DFT results

PbSb2Te4 (P-3m1) / r2SCAN+rVV10 / formation energy from the elements -0.2 eV/atom
Ag$_{4}$IBr$_{4}$Cl (Cm) / DFT-r2SCAN / formation energy from the elements -0.4 eV/atom
full-Heusler AlHfRh$_{2}$ / DFT-r2SCAN / average volume per atom 15 Å³ per atom
Lu$_{3}$Si$_{5}$H (P$\bar{6}$2m) / phonons alone in r2SCAN, at 300 K / electron λ$_{mfp}$ (300 K, r2SCAN) 13.5 nm
Sr₂PbLaI₃ (#123) / r2SCAN with spin-orbit coupling / E$_{g}$ (r2SCAN+SOC) 0.00 eV
InNi$_{3}$As (P$\bar{6}$m2) / DFT-PBEsol / PBEsol orientation-averaged coefficient of linear thermal expansion α at 300 K in the full quasiharmonic approximation 15.9 ppm/K / degree of compensation of positive thermal expansion by NTE modes at T = 300 K, calculated with PBEsol 0.0 %
SrP (P$\bar{6}$2m) / r2SCAN+rVV10 / formation energy from the elements -1.3 eV/atom
dilithium tetrachlorozincate (I$\bar{4}$2m) / DFT-r2SCAN / r2SCAN electronic dielectric constant 2.61
palmierite-type lead orthovanadate / r2SCAN+rVV10 / formation energy from the elements -2.1 eV/atom [measured: Pb3V2O8 (P21/c): formation enthalpy -2374 kJ/mol, or -1.893 eV/atom (298 K)]
titanium mononitride / linear response in r2SCAN / r2SCAN electron-phonon coupling strength 0.75
ZnCdS$_{2}$ (I$\bar{4}$2d), ISPIN = 1 / DFT-r2SCAN / formation energy from the elements -0.9 eV/atom
Sn$_{4}$BaSb$_{5}$ (R$\bar{3}$m) / a learned potential, on a structure that the potential relaxed and DFT didn't / MLIP-relaxed volume (no DFT relaxation) 30.32 Å³ per atom / MLFF formation energy E$_{form}$ of the MLFF-optimised structure without DFT re-optimisation -0.219 eV/atom / machine-learned force field energy above the hull of competing phases (MLFF-optimised geometry, not optimised by DFT) 88 meV per atom
Cu$_{2}$KSi (R$\bar{3}$m) / DFT-r2SCAN / average volume per atom 22 Å³ per atom
TcSc$_{2}$Si (Fm$\bar{3}$m) / PBEsol with the coupling to phonons / Sommerfeld constant γ 6.72 mJ/(mol K²)
ZrLiNaF$_{6}$ (P$\bar{3}$1m) / DFT-r2SCAN / formation energy from the elements -3.6 eV/atom
lanthanum monohydride (Fm$\bar{3}$m) / DFT-PBEsol / D$_{calc}$ 6.72 g/cm3 / DOS(E$_{F}$) 0.42 per eV per atom